Q: What does DFT (PBEsol) give for YSc2In2N5 (R-3m, No. 166) (-1.5% biaxial strain in the (0001) plane)?
A: The V/N is 12.1 Å3/atom.

Task: estimate the mBEEF result for Bi2O2S (Pnnm).
Answer: V/N 18.8 Å3/atom

Q: What does AM05 give for ZnPbPAs (R3m, No. 160)?
A: The V/N is 25.0 Å3/atom.

Task: estimate the SOGGA result for ordered Zr2Se0.5S0.5 (P-6m2, No. 187).
Answer: V/N 20.3 Å3/atom

Q: What does vdW-DF2 give for SnSc4Te7 (P-3m1, No. 164)?
A: The V/N is 34.1 Å3/atom.

Q: What does rev-vdW-DF2 give for Ge2Sb2S2Te3 (R3m)?
A: The V/N is 28.6 Å3/atom.

Q: What does rVV10 give for MgSb2F12 (P-1)?
A: The V/N is 13.4 Å3/atom.

Task: estimate the AM05 result for Ir2PtNi (I-4m2, No. 119) (+1.5% biaxial strain in the (001) plane).
Answer: V/N 13.5 Å3/atom

Task: estimate the HISS result for Cd2HgMgS4 (Pmm2, No. 25).
Answer: V/N 24.5 Å3/atom

Q: What does DFT (r2SCAN) give for Rb5AuI4 (I4/mmm, No. 139) (+1.5% biaxial strain in the (001) plane)?
A: The V/N is 50.6 Å3/atom.

Task: estimate the PET-OMat-S (machine-learned potential) result for Mo2GaC MAX phase (P63/mmc) (-1% uniaxial strain along [1-100]).
Answer: V/N 13.4 Å3/atom

Task: estimate the CHGNet 0.3.0 (machine-learned potential) result for Gd2CN2O2 (P-3m1).
Answer: V/N 14.8 Å3/atom

Task: estimate the mBEEF result for MoN2 (P63/mmc) (at 20 GPa).
Answer: V/N 8.9 Å3/atom

Q: What does DFT (r2SCAN) give for NbMoGe2Si2 (Amm2, No. 38)?
A: The V/N is 14.8 Å3/atom.

Q: What does hybrid DFT (HSE06) give for CdBe3S4 (R3m, No. 160) (at 0.5 GPa)?
A: The V/N is 16.6 Å3/atom.

Task: estimate the PET-OMAD-S (machine-learned potential) result for Ga4AlN4As (R3m, No. 160).
Answer: V/N 13.0 Å3/atom